[r2SCAN+D4] C6H4O4S2 (space group P1): magnetic moment per atom = 0.00 μB per atom
[r2SCAN+rVV10] potassium astatide (space group Pm-3m): magnetic moment per atom = 0.00 μB per atom
[r2SCAN+U] potassium hexafluoronickelate(III) (space group I4/mmm) (remark: the magnetic order is undecided): magnetic moment per atom = 0.10 μB per atom
[PBE] Os7Ir2Cu (space group P-6m2): magnetic moment per atom = 0.00 μB per atom
[PBE] CaSc3ZrSi5 (space group P2_1/m): magnetic moment per atom = 0.00 μB per atom
[r2SCAN+U+rVV10] vanadium tetrafluoride (space group Pmna): magnetic moment per atom = 0.00 μB per atom
[r2SCAN] CuMnVO6 (space group P3): magnetic moment per atom = 0.11 μB per atom
[r2SCAN] Co3Fe3O8 (space group Cm): magnetic moment per atom = 0.36 μB per atom
[PBE] LiTi4Sn3 (space group P-6c2): magnetic moment per atom = 0.00 μB per atom
[PBE] MoRe3Al4 (space group P4mm): magnetic moment per atom = 0.00 μB per atom
[r2SCAN+rVV10] yttrium monobromide (space group P2_1/m): magnetic moment per atom = 0.14 μB per atom
[HSE06] vaterite calcium carbonate (Ama2 model): magnetic moment per atom = 0.00 μB per atom
[PBE] BaAuTl3 (space group I4mm): magnetic moment per atom = 0.00 μB per atom
[r2SCAN] Lu2CrO6 (space group Ccce): magnetic moment per atom = 0.00 μB per atom
[r2SCAN] Mn(CN)2 (space group P42nm): magnetic moment per atom = 0.00 μB per atom
[PBEsol] Ti5VSb2 (space group P-4m2): magnetic moment per atom = 0.00 μB per atom
[r2SCAN+D4] cadmium phosphorus triselenide (space group R-3): magnetic moment per atom = 0.00 μB per atom
[r2SCAN+rVV10] calcium bromide (space group C2/c): magnetic moment per atom = 0.00 μB per atom
[r2SCAN+U] LiMn2O2(AsO4) (space group P-1): magnetic moment per atom = 0.00 μB per atom
[r2SCAN0] potassium hexafluoroaluminate (space group I4/m): magnetic moment per atom = 0.00 μB per atom
[r2SCAN+rVV10] NaZr2S4 (space group R-3m): magnetic moment per atom = 0.00 μB per atom
[r2SCAN] SmMn4Al8 (space group I4/mmm) (remark: 4f moments left out): magnetic moment per atom = 0.00 μB per atom
[r2SCAN] niobium oxydichloride (space group C2): magnetic moment per atom = 0.00 μB per atom
[r2SCAN] EuMo2Si2C (space group P4/mmm): magnetic moment per atom = 1.09 μB per atom
[r2SCAN+U] BeMnCrO4 (space group P21/c): magnetic moment per atom = 0.43 μB per atom
[r2SCAN+U] MgNiO2 (space group R-3m): magnetic moment per atom = 0.00 μB per atom
[r2SCAN] Ba3Mn2Ni4P6 (space group I4/mmm): magnetic moment per atom = 0.00 μB per atom
[PBE] FeBe3 (space group Pm-3m): magnetic moment per atom = 0.40 μB per atom
[r2SCAN] double perovskite La2MnCrO6: magnetic moment per atom = 0.00 μB per atom
[r2SCAN+rVV10] Mg2Cd2O3(OH)2 (space group P-3m1): magnetic moment per atom = 0.00 μB per atom
[r2SCAN] thortveitite-type manganous pyrophosphate: magnetic moment per atom = 0.00 μB per atom
[r2SCAN] LiTlWO4 (space group F-43m): magnetic moment per atom = 0.00 μB per atom